Crystal	Case	Method	Remark	Result
perovskite SrTiO3 with 1 Cd for Sr in 8 formula units	stress-free, space group C2	r²SCAN+rVV10	not checked against measurements	largest displacement of O from its ideal site 0.37 Å
the aqueous cleavage of the Si-Ge bond of SiH(GeH3)(OH)-GeH3 (a cluster model of SiGe) by F⁻	3 further explicit waters, etchant at 1 mol/L, associative path	ωB97M-V/SMD//B3LYP-D4	this method missed its lab check; ωB97M-V's barriers for Ge and SiGe are far above those from measured etch rates	gas-phase electronic part of the Gibbs energy barrier at 25 °C -103.4 kJ/mol; continuum solvation part of the Gibbs energy barrier at 25 °C 87.9 kJ/mol; zero-point part of the Gibbs energy barrier at 25 °C -3.9 kJ/mol; thermal enthalpy part of the Gibbs energy barrier at 25 °C -1.9 kJ/mol; entropic (-TΔS) part of the Gibbs energy barrier at 25 °C 58.6 kJ/mol
2×2-reconstructed AlN(0001) surface with N adatoms and H coverage	reaction Al(CH3)3(g) + H* → Al(CH3)2* + CH4(g) (exchange with a surface group; the molecule's C atom bonds to the surface group's H atom, and the rest of the molecule stays on the surface) at a surface N adatom, 1.00 nm² simulation cell	HSE06-D3(BJ)//r²SCAN+rVV10	not checked against measurements	activation barrier (from an intermediate) 1.58 eV; transition-state energy (relative to the separated reactants) -0.52 eV; reverse barrier (from an intermediate) 2.35 eV
amorphous InGaZnO₄	In atom (with a share of the trapped electrons; neighbours O at 2.21, 2.22, 2.22 and 2.25 Å; H at 1.97 Å; nearest metal In at 2.87 Å; 1.97 Å from the defect) at an O vacancy holding one H (charge -1; as H on metal; the missing O was bonded to 2 In and 1 Zn; nearest metals In at 2.0 Å, In at 2.1 Å, Zn at 2.4 Å, Ga at 2.8 Å and Ga at 2.9 Å)	HSE06 on r²SCAN geometries	such values missed their lab check, which had only other elements; a learned potential made the glass; metals trap two of the electrons, and in HSE06 such forms are almost never as stable as charge +1; the sign means little, as η is near 1	quadrupole coupling C_Q of ¹¹⁵In -84 MHz; field-gradient asymmetry η 0.96